Simulation summary

| Compound | Case | Method | Remark | Net Rh growth per cycle (300 °C) [atoms/nm²] | Net Rh growth per cycle (400 °C) [atoms/nm²] |
|---|---|---|---|---|---|
| thermal ALD growth of Rh on Rh(111) from alternating pulses of [Rh(Me-amd)(CO)2] and HCOOH | doses: 10 Pa for 2 s then 100 Pa for 10 s, with 5 s purges, Me-amd: N,N'-dimethylacetamidinate | a mean-field microkinetic model on r2SCAN+rVV10//rev-vdW-DF2 (worse than guessing on published processes) | this model missed its lab check; the model has no sink for the precursor's carbon, so any that stays limits growth; the slab's lower magnetic state isn't used; unlimited, CVD-like growth from an endless supply of gas, with solid C favoured | 0.38 | 12 |